formula; space group; case; measured; theory; remark; electron affinity (EA) [eV]
MnPt3O8; -; neutral O vacancy (next to 3 Pt) in a sheet, 36-atom cell; -; HISS; not the ground state; 5.87
SrAuAs; P63/mmc; (11-20) surface, 6.7-Å-thick slab; -; HISS; -; 3.84
Hg2SiS4; I-42m; (101) surface, 10.1-Å-thick slab; -; r²SCAN; -; 4.39
Li2SrSnSe4; I-42m; (100) surface, 3.5-Å-thick slab; -; HISS+SOC; -; 3.65
W3Mo2S10; Cm; freestanding sheet, N = 2 layers; -; N12; doubtful; 3.96
BaI4; P-1; (100) surface, 23.0-Å-thick slab; -; HSE06; -; 4.24
In3GaPAs3; P3m1; (11-20) surface, 4.2-Å-thick slab; -; PBEsol+D3(BJ); -; 3.52
CaSb2F12; P-1; freestanding sheet, N = 2 layers; -; r2SCAN+rVV10; -; 5.25
MgCd4S5; I-4m2; (100) surface, 8.2 Å film; -; HSE06; -; 3.80
InAl3PAs3; R3m; (11-20) surface, 8.1-Å-thick slab; -; r²SCAN; -; 4.03
Al2O3; C2/c; (010) surface, 8.6 Å film; Al2O3 (phase not stated): electron affinity 1.92 eV; r²SCAN; -; 3.14
RbMoPO5Cl; P4/nmm; (100) surface, 9.7-Å-thick slab; -; HSE06; -; 4.03
BiSbSe3; Pmn21; freestanding sheet, 1L; -; SG4; doubtful; 4.32
HfZrS2Se2; P21/m; freestanding sheet, N = 4 layers; -; HSE06+D3; doubtful: the k-points may have missed a band edge, or a crossing of bands; 5.05
K2HgCl4; C2/m; (001) surface, 20.6-Å-thick slab; -; HSE06; -; 2.76
NaAsS2; C2/c; (100) surface, 13.2-Å-thick slab; -; TASK; -; 2.94
CuIn2PSe2; I-4m2; (100) surface, 8.2-Å-thick slab; -; HSE06; -; 4.29
CsRbPtC2; P3m1; (11-20) surface, 5.5-Å-thick slab; -; LDA; -; 0.72
Mg2HgZnSe4; I-42m; (100) surface, 5.9-Å-thick slab; -; r²SCAN; -; 4.91
gamma-TeO2; P212121; (100) surface, 6.4 Å film; -; PBEsol; -; 3.87
LaAuS2; C2/m; (010) surface, 9.2 Å film; -; HSE03; -; 3.27
tin(II) sulfide; P4/nmm; (001) surface, 23.0-Å-thick slab; SnS (Pnma): electron affinity 3.65 eV (single crystal, 300 K, XPS and IPES); optB86b-vdW; -; 3.72
Y2CoMnO6; P21/c; (010) surface, 11.1 Å film; -; HSE06; -; 4.42
YSiTe3; P-31m; freestanding sheet, 1L; -; HISS; -; 4.55
CdHg3Te4; R3m; (11-20) surface, 4.6 Å film; -; HSE06; -; 3.42
Ga5P3As2; Imm2; (100) surface, 7.8-Å-thick slab; -; r2SCAN+D4; -; 3.99
CsRbAuP; Ama2; (010) surface, 19.0-Å-thick slab; -; r²SCAN; -; 1.93
NaCd4P3; R-3m; (11-20) surface, 6.5 Å film; -; PBEsol+D3(BJ); -; 4.45
Ba2CaWO6; C2/m; (010) surface, 11.8 Å film; -; r²SCAN; -; 2.13
LaZrTe3; C2/m; (110) surface, 7.8-Å-thick slab; -; r2SCAN+SOC; -; 4.48
CaBi2O4; Fdd2; (010) surface, 8.9-Å-thick slab; -; r²SCAN; -; 2.41
MgCuP; P63mc; (11-20) surface, 3.9 Å film; -; HSE12s; -; 3.60